DFT results

DFT (PBEsol) gives a neutral calcium-on-platinum antisite defect in CaNiPt3O8 (space group R-3m) (26-atom supercell, elemental reference states) a defect formation enthalpy ΔHf of -3.66 eV. hybrid DFT (HSE06) gives Ti5Si3N (space group P6_3/mcm) an electronic density of states near the Fermi level (within about 0.4 eV) of 0.368 states/eV per atom.